Simulation summary

formula; space group; case; expt.; method; result
Al32B; Pm-3m; non-spin-polarized; -; r2SCAN meta-GGA; "density 2.79 g/cm³; cohesive energy 3.63 eV/atom; states at Fermi level 0.377 per eV per atom"
Ag16Ta15WO48; R-3; -; -; r2SCAN meta-GGA; "density 9.25 g/cm³; energy above competing phases 23 meV/atom; cohesive energy 6.06 eV/atom; states at Fermi level 0.08 per eV per atom"
TaV5C6; C2/m; -; -; DFT (PBEsol); "density 7.68 g/cm³; energy above competing phases 85 meV/atom; states at Fermi level 0.49 per eV per atom"
KH2PO4; P-1; -; KH2PO4 (phase not stated): density = 2338 kg/m³ (single crystal, tetragonal -42m); r2SCAN+rVV10; "density 2.40 g/cm³; energy above competing phases 7 meV/atom; cohesive energy 4.56 eV/atom"
Na2ReBr6; R-3; -; -; r2SCAN+rVV10; "density 4.63 g/cm³; energy above competing phases -19 meV/atom; cohesive energy 3.17 eV/atom"
RbC3O3; C2/m; -; -; r2SCAN meta-GGA; "density 2.88 g/cm³; energy above competing phases 264 meV/atom; cohesive energy 5.60 eV/atom"
SrB4O7; Pmn2_1; -; density = 4.01 g/cm³ (orthorhombic, single crystal); r2SCAN meta-GGA; "density 4.01 g/cm³; energy above competing phases -24 meV/atom; cohesive energy 6.69 eV/atom"
Nb3GaC; Cmcm; -; -; r2SCAN meta-GGA; "density 8.04 g/cm³; energy above competing phases -26 meV/atom; cohesive energy 6.52 eV/atom; states at Fermi level 0.45 per eV per atom"